Formula & System & Functional & Remark & Result \\
\hline
the reaction MoCl5* + Al* → MoCl4* + AlCl* on Mo(111) & - & RPBE//rev-vdW-DF2 & this method puts whole depositions too far uphill & reaction energy (each species adsorbed separately) -0.47 eV \\
reaction AlH(hfac)* → Al(hfac)* + H* on Ru(0001) & hfac: hexafluoroacetylacetonate & r²SCAN+rVV10//rev-vdW-DF2 & this method puts whole depositions too far uphill & reaction energy (each species adsorbed separately) -0.21 eV \\
surface reaction Mo(OH)N(ads) → MoN(ads) + OH(ads) on Mo/N-terminated β-Mo2N(001) & - & RPBE//rev-vdW-DF2 & this method puts whole depositions too far uphill & reaction energy (each species adsorbed separately) 1.12 eV \\
reaction Hf(HN(CH3)2)N* → HfN* + HN(CH3)2* on Hf/N-terminated HfN(100) & - & RPBE//rev-vdW-DF2 & this method puts whole depositions too far uphill; the program warned about an electronic state & reaction energy (each species adsorbed separately) 0.47 eV \\
amorphous SiO2 with 4.1×10¹⁴ OH/cm² & reaction [C7H17NO2Si]H* + HfCl4 → [C7H17NO2Si]HfCl3* + HCl at a full inhibitor layer of (3-aminopropyl)triethoxysilane (bound by APTES + H* → SiC7H18NO2* + C2H6O; 1.4 per nm²), less one molecule per cell,, A = 1.45 nm² per cell & HSE06-D3(BJ)//r²SCAN+rVV10 & not checked against measurements; one patch of a glass that a learned potential made; the slab has a lower form & reaction energy (from the separated reactants to the adsorbed products) 0.53 eV; reaction energy (from the separated reactants to the separated products) 0.53 eV \\
bare (111) face of copper & reaction nPrCOOH → C4H7O2* + H* (by C-H scission; nPrCOOH = butanoic acid), A = 0.88 nm² per cell & RPBE//r²SCAN+rVV10 & not checked against measurements & reaction energy (from the separated reactants to the adsorbed products, with the surface annealed) 1.48 eV \\
the reaction H2O* → OH* + H* on Rh(211) & - & RPBE//rev-vdW-DF2 & not checked against measurements & reaction energy (each species adsorbed separately) -0.40 eV \\
Si(100)-(2×1) fully terminated by H–Si–Si–OH dimers, all oriented the same way along the row & reaction O-H* + MgCp2 → O-Mg(C5H5)* + CpH (first ligand exchange), in-plane supercell area of 1.18 nm² & HSE06-D3(BJ)//r²SCAN+rVV10 with a ωB97M-V cluster correction & not checked against measurements & reaction energy (from the separated reactants to the separated products) -0.93 eV; reaction energy (from the separated reactants to the adsorbed products, before desorption) -1.06 eV; desorption energy of the gaseous product 0.12 eV \\
reaction Ir(MeCp)(chd)* + H* → Ir(chd)* + MeCpH* on Ir(111) & MeCpH: 1-methylcyclopentadiene, chd: 1,3-cyclohexadiene & RPBE//rev-vdW-DF2 & this method puts whole depositions too far uphill & reaction energy (each species adsorbed separately) -1.98 eV \\
reaction TiI4* + Si* → TiI3* + SiI* on Si-terminated C54-TiSi2(111) & - & rev-vdW-DF2 & this method puts whole depositions too far uphill; the surface itself rearranges & reaction energy (each species adsorbed separately) -0.50 eV \\
reaction HCl* + O* → OH* + Cl* on Co/Si-terminated CoSi(100) & - & RPBE//rev-vdW-DF2 & not checked against measurements & reaction energy (each species adsorbed separately) -1.27 eV \\
bare (110) face of tungsten & reaction Hf(NMe2)4 → Hf(NMe2)3* + NMe2* (Hf(NMe2)4 = tetrakis(dimethylamido)hafnium) at a full inhibitor layer of (dimethylamino)trimethylsilane (bound by SiMe3(NMe2) → SiC5H14N* + ½ H2; 2.0 per nm²), A = 1.48 nm² per cell & r²SCAN+rVV10 & not checked against measurements; other bonds change too; the inhibitors move aside, over an unknown barrier & reaction energy (from the separated reactants to the adsorbed products) 0.79 eV \\
reaction Ir(acac)(CO)2* → Ir(acac)(CO)* + CO* on Al/Ir-terminated IrAl(110) & acac: acetylacetonate & optB88-vdW//rev-vdW-DF2 & this method puts whole depositions too far uphill & reaction energy (each species adsorbed separately) -0.46 eV \\
a-Si3N4 surface bearing 4.3 NH2 groups and 4.3 NH groups per nm² & reaction N-H* + MoCl5 → N-MoCl4* + HCl at a full inhibitor layer of dichlorodimethylsilane (bound by SiMe2Cl2 + H* → SiC2H6Cl* + HCl; 2.6 per nm²), A = 1.16 nm² per cell & rev-vdW-DF2//r²SCAN+rVV10 & not checked against measurements; its edge-sharing tetrahedra may be unusually reactive; one patch of a glass that a learned potential made; the slab has a lower form & reaction energy (from the separated reactants to the separated products) 0.02 eV \\